Task: estimate the r²SCAN with HSE06 band edges result for the point defect Mg$_\text{Cu}$ in Cu$_2$InAlSe$_4$ [I$\bar{4}$2m, no. 121] (in the growth environment that most promotes this defect).
Answer: formation energy with Fermi level in mid gap 0.26 eV

Q: What does r²SCAN with HSE06 band edges give for the point defect Li$_\text{Ca}$ in dolomite CaMg(CO$_3$)$_2$ [R$\bar{3}$, no. 148] (remark: further charges may be stable)?
A: The unpaired electrons (charge 0) is 1 and the unpaired electrons (charge -1) is 0.00.

Q: What does r2SCAN give for a (100)-oriented Sr$_8$Rh$_5$ surface [Pm$\bar{3}$m, no. 221] (terminated by half a layer of Rh, with 4 Sr beneath)?
A: The outer atoms move out from slab middle (Rh) is -0.71 Å.

Task: estimate the r²SCAN with HSE06 band edges result for the point defect V$_\text{O}$ in K$_2$TeO$_3$ [P$\bar{3}$, no. 147].
Answer: emission width at 300 K (electron capture at charge +1) 0.57 eV